When tetragonal Ag2CdPbTe4 (I-42m) is calculated with HSEsol, the lowest optical phonon at the zone centre (negative if imaginary) is 29.23 cm⁻¹.
When MgPt5As (P4/mmm) is calculated with vdW-DF-C09, the lowest optical phonon at the zone centre (negative if imaginary) is 70.80 cm⁻¹.
We ran GAM on tetragonal Be2STe (I-42d) (+1.2% (001) biaxial strain) and found that its lowest optical phonon at the zone centre (negative if imaginary) is 122.1 cm⁻¹, its mean electronic relative permittivity is 6.464, its long-wavelength refractive index (mean over directions) is 2.542 and its birefringence (extraordinary less ordinary index) is -0.012.
When tetragonal BeZn3Te4 (I-42m) (-2% (001) biaxial strain) is calculated with DFT-PBEsol, the lowest optical phonon at the zone centre (negative if imaginary) is 57.77 cm⁻¹, the mean electronic relative permittivity is 8.644, the long-wavelength refractive index (mean over directions) is 2.940 and the birefringence (extraordinary less ordinary index) is 0.031.
When MgCd2S2Se (Imm2) (at 1 GPa) is calculated with DFT-PBEsol, the lowest optical phonon at the zone centre (negative if imaginary) is 46.84 cm⁻¹.
We ran PET-OMat-S (machine-learned potential) on orthorhombic LaMoN3 (Ama2) (in the unit cell of YMoN3) and found that its lowest optical phonon at the zone centre (negative if imaginary) is 45.21 cm⁻¹.
We ran SevenNet-0 (machine-learned potential) on tetragonal InAlP2 (P-4m2) and found that its lowest optical phonon at the zone centre (negative if imaginary) is 60.08 cm⁻¹.
When calcite (CaCO3) (+1.5% (10-10) biaxial strain) is calculated with DFT-r2SCAN, the lowest optical phonon at the zone centre (negative if imaginary) is 98.82 cm⁻¹, the mean lattice thermal conductivity at 300 K is 3.123 W/(m K), the lattice thermal conductivity across the c axis at 300 K is 3.101 W/(m K), the lattice thermal conductivity along the c axis at 300 K is 3.165 W/(m K) and the mean lattice thermal conductivity at 300 K with a single isotope of each element is 3.137 W/(m K). In experiments on unstrained CaCO3 (calcite, R-3c), the thermal conductivity is 4.5 W/(m K) (ceramic, 298 K), the thermal conductivity is 4.5 W/(m K) (in the basal plane, 300 K) and the thermal conductivity is 5.5 W/(m K) (along c, 273 K).